{"formula": "methylated a-SiO2 slab modeling SiOCH, bearing 2.8 Si-CH3 groups and 1.4 OH groups per nm²", "case": "1,2-ethanedithiol adsorbed, 1.45 nm² cell, gas at 10 Pa", "xc": "transition-state theory on optB88-vdW//r2SCAN+rVV10", "remark": "not checked against measurements; one patch of a glass that a learned potential made; the slab may have a lower form", "log10 of the equilibrium site occupancy (fraction of sites) by the intact molecule at 250 °C, neglecting reactions": -3.6}